First-principles data

We ran PBEsol on HSE06 geometries on the lanthanum-tungsten pair (La<sub>Hf</sub>–W<sub>Hf</sub>) in HZO (Pc) (polar orthorhombic phase, Hf and Zr in alternate (001) planes, charge -2, spin 3/2, about C1 symmetry, nucleus: Zr with 7 O at 2.08 to 2.22 Å, 3.43 Å from the atom with the most spin) (remark: hardly checked against measurements for such a metal; the isotropic part is numerically unsure by about 3 MHz; the isotropic part lacks core polarization) and found that its isotropic ⁹¹Zr hyperfine coupling a is -7.90 MHz.
When mercury at the zirconium position in monoclinic zirconium dioxide (charge -1, spin 1/2, about C1 symmetry, nucleus: Zr with 7 O at 2.06 to 2.29 Å, 2.11 Å from the atom with the most spin) is calculated with r2SCAN on HSE06 geometries (remark: this charge is never the stable one; the isotropic part is numerically unsure by about 3 MHz; the isotropic part lacks core polarization; in a test radical the isotropic part was over 25% off the all-electron value), the isotropic ⁹¹Zr hyperfine coupling a is 7.55 MHz.
When the fluorine-hydrogen pair (F<sub>O</sub>–H<sub>i</sub>) in zircon (ZrSiO<sub>4</sub>) (charge -1, spin 1/2, about C1 symmetry, nucleus: Zr with 7 O at 2.19 to 2.35 Å and 1 F at 2.30 Å, with the most spin) is calculated with r2SCAN on HSE06 geometries (remark: hardly checked against measurements for such a metal; much of the isotropic part may be the PAW potential's error; the isotropic part is numerically unsure by about 3 MHz; the orbital term is left out, and may be large; the isotropic part lacks core polarization; in a test radical the isotropic part was over 25% off the all-electron value), the isotropic ⁹¹Zr hyperfine coupling a is 136 MHz.
When the lanthanum-zirconium pair (La<sub>Al</sub>–Zr<sub>Al</sub>) in alpha-aluminum oxide (R-3c) (charge +2, spin 1/2, about C1 symmetry, nucleus: Zr with 6 O at 2.00 to 2.10 Å, part of the defect, 5.41 Å from the atom with the most spin) is calculated with r2SCAN on HSE06 geometries (remark: the isotropic part is numerically unsure by about 3 MHz; the isotropic part lacks core polarization; in a test radical the isotropic part was over 25% off the all-electron value), the isotropic ⁹¹Zr hyperfine coupling a is 0.35 MHz.
When the lanthanum-zirconium pair (La<sub>Hf</sub>–Zr<sub>Hf</sub>) in monoclinic hafnia (P2<sub>1</sub>/c) (charge 0, spin 1/2, about C1 symmetry, nucleus: Zr with 7 O at 1.97 to 2.27 Å, part of the defect, 3.89 Å from the atom with the most spin) is calculated with DD-PBE0 on HSE06 geometries (remark: the isotropic part is numerically unsure by about 3 MHz; the isotropic part lacks core polarization), the isotropic ⁹¹Zr hyperfine coupling a is 0.15 MHz.
When Zr on Si's site next to interstitial O in alpha-quartz SiO2 (P3221) (charge -1, spin 1/2, about C1 symmetry, nucleus: Zr with 5 O at 1.95 to 2.06 Å, part of the defect, 2.06 Å from the atom with the most spin) is calculated with HSE06 hybrid DFT (remark: the isotropic part is numerically unsure by about 3 MHz; the isotropic part lacks core polarization), the isotropic ⁹¹Zr hyperfine coupling a is 24.4 MHz.